First-principles data

Compound, Symmetry, System, Theory, Remark, Result
Ni6GeAl, P4/mmm, -, MACE-MPA-0 (machine-learned potential), -, volume per atom 11.4 Å³/atom
ferroelectric lithium metatantalate, -, "neutral interstitial oxygen, 40-atom cell, from the pure elements", SevenNet-0 (machine-learned potential), -, ΔEf 1.74 eV
LaNbN2Cl2, R3m, "sheet, 1 layer", PBE+D3(BJ), -, ⟨dNN⟩ 2.322 Å; geometric thickness (center to center of the outermost atoms) 6.362 Å; a-axis length 3.766 Å
CdCl2-type cobaltous chloride, -, "2D sheet, 3 layers", rev-vdW-DF2, -, ⟨dNN⟩ 2.415 Å; geometric thickness (center to center of the outermost atoms) 14.22 Å; avg. interlayer spacing 5.764 Å
Al6WTi, No. 12, "cadmium replacing aluminum (next to 8 Al, 2 Ti and 2 W), 1 in 18", LAK, doubtful: it includes the strain energy of another functional's geometry, substitution energy 1.54 eV
NbTaN2(10-10) surface, No. 164, 5.0 Å film, PBEsol, -, surface energy 2.34 J/m2
beta-AlGaO3, -, "neutral vacant oxygen site (next to 1 Al and 3 Ga), 30-atom cell, from the pure elements", PBE+D3, doubtful: it includes the strain energy of another functional's geometry, ΔEf 5.83 eV
InLiCs2Br6, No. 225, "neutral interstitial hydrogen, 30-atom cell", PBE, -, maximum change in position of a host atom 0.578 Å